DFT results

Compound & Symmetry & System & Method & Remark & ΔE_f [eV] \\
\hline
Cs2H2SSe & P1 & V_H^× (next to 1 S), 36-site supercell, all Δμ = 0 relative to the elemental phases & r2SCAN meta-GGA & - & 1.23 \\
Bi2InSr & P4/mmm & V_Bi^×, 32-site supercell, all Δμ = 0 relative to the elemental phases & PET-OMAD-S (machine-learned potential) & - & 0.90 \\
NbMoO4 & I-4m2 & neutral Mo vacancy, 30-atom cell, from the pure elements & r2SCAN meta-GGA & - & 0.88 \\
Ga3In4P2As5 & R3m & P_i^×, 42-site supercell, all Δμ = 0 relative to the elemental phases & DFT (PBEsol) & - & 1.81 \\
PdRh3Sr2Ge4 & P-4m2 & V_Rh^× (5-fold site), 30-site supercell, all Δμ = 0 relative to the elemental phases & optB86b-vdW & doubtful: it includes the strain energy of another functional's geometry & 1.34 \\
Sn4Ti6Hf & R-3m & V_Hf^×, 44-site supercell, all Δμ = 0 relative to the elemental phases & DFT (PBEsol) & - & 2.46 \\
MoW7Nb2Ta2 & P3m1 & V_W^× (next to 4 Ta and 4 W), 36-site supercell, all Δμ = 0 relative to the elemental phases & r2SCAN+SOC & doubtful: it includes the strain energy of another functional's geometry & 4.17 \\
Au2InGa2 & P63/mmc & neutral In vacancy, 30-atom cell, from the pure elements & PET-OMAD-S (machine-learned potential) & - & 1.53 \\
Mo3WS6Se2 & Imm2 & H_i^×, 24-site supercell, all Δμ = 0 relative to the elemental phases & SevenNet-l3i5+D3(BJ) (machine-learned potential) & - & 1.79 \\
In2Au3PdCa2 & P3m1 & V_Au^× (next to 1 Au, 4 Ca, 3 In and 3 Pd), 32-site supercell, all Δμ = 0 relative to the elemental phases & SevenNet-0 (machine-learned potential) & - & 0.97 \\
SnGa2Ag9 & P4/mmm & V_Ag^× (site 2 of 4), 24-site supercell, all Δμ = 0 relative to the elemental phases & PET-OMAD-S (machine-learned potential) & - & 0.65 \\
Ga4Ir2Sc & R-3m & Ir_Ga^× (10-fold site), 49-site supercell, all Δμ = 0 relative to the elemental phases & SevenNet-l3i5 (machine-learned potential) & - & 0.90 \\
TiPtAuCu & I-4m2 & neutral Cu-on-Ti antisite, 32-atom cell, from the pure elements & DFT (PBEsol) & - & 1.19 \\
ZnLa2Ca & P4mm & V_La^× (13-fold site), 32-site supercell, all Δμ = 0 relative to the elemental phases & MACE-MPA-0 (machine-learned potential) & - & 1.59 \\
Cu2YAs2 & P-3m1 & V_Y^×, 30-site supercell, all Δμ = 0 relative to the elemental phases & MACE-MPA-0 (machine-learned potential) & - & 4.77 \\
Fe2ScBa3O9 & P-3m1 & V_Ba^× (site 2 of 2), 30-site supercell, all Δμ = 0 relative to the elemental phases & DFT (PBEsol) & - & 7.82 \\
SrMgCu2Si2 & P-3m1 & neutral Cu-on-Mg antisite, 24-atom cell, from the pure elements & SevenNet-l3i5 (machine-learned potential) & - & 0.70 \\
TaRuSi & Pnma & neutral Ta vacancy, 24-atom cell, from the pure elements & HSE06 hybrid DFT & doubtful: it includes the strain energy of another functional's geometry & 3.93 \\
La3SeO3 & R-3 & La_i^×, 28-site supercell, all Δμ = 0 relative to the elemental phases & r2SCAN meta-GGA & - & 3.98 \\
Ni3Pt2Fe3 & Pmmm & V_Ni^× (next to 4 Fe, 4 Ni and 4 Pt), 32-site supercell, all Δμ = 0 relative to the elemental phases & DFT (PBEsol) & - & 1.65 \\
Al3Cu2PdZr3 & P31m & Cu_Al^×, 27-site supercell, all Δμ = 0 relative to the elemental phases & DFT (PBEsol) & - & 1.23 \\
MnAs2F12 & - & neutral F vacancy (site 5 of 6) in a sheet, 45-atom cell, from the pure elements & r2SCAN meta-GGA & doubtful: it includes the strain energy of another functional's geometry & 3.63 \\
SnSi5C3Ge3 & Pmm2 & neutral C vacancy (site 3 of 3), 48-atom cell, from the pure elements & HSE06 hybrid DFT & doubtful: it includes the strain energy of another functional's geometry & 1.10 \\
Ag7Au & Fm-3m & O_i^×, gold-rich, 32 atoms/cell & mBEEF & doubtful: it includes the strain energy of another functional's geometry & 0.79 \\
ZnAg2La5 & I4/mcm & La_Ag^×, 32-site supercell, all Δμ = 0 relative to the elemental phases & MS1 & doubtful: it includes the strain energy of another functional's geometry & 0.80 \\
Al3MgSr & I-4m2 & Mg_i^×, 45-site supercell, all Δμ = 0 relative to the elemental phases & r2SCAN meta-GGA & doubtful & 2.02 \\
Co3In2O8 & C2/m & neutral In interstitial, 26-atom cell, from the pure elements & DFT-LDA & doubtful: it includes the strain energy of another functional's geometry & 1.66 \\
In2Ga2STe3 & R3m & neutral Te vacancy (next to 6 In), 32-atom cell, from the pure elements & DFT-LDA & doubtful: it includes the strain energy of another functional's geometry & 1.81 \\
SnGeSi10 & P3m1 & V_Ge^×, 48-site supercell, all Δμ = 0 relative to the elemental phases & r2SCAN+rVV10 & - & 3.44 \\
WMo3S7Se & Cm & neutral Se-on-S antisite (site 7 of 7), 24-atom cell, from the pure elements & PET-OMat-S+D3(BJ) (machine-learned potential) & - & 0.54 \\
GaAl3N4 & P-4m2 & neutral N vacancy (next to 2 Al and 2 Ga), 32-atom cell, from the pure elements & r2SCAN+rVV10 & - & 5.18 \\
epsilon-dititanium nitride & P4_2/mnm & V_Ti^×, titanium-rich, 24 atoms/cell & PET-MAD-S 1.6 (machine-learned potential) & - & 3.53 \\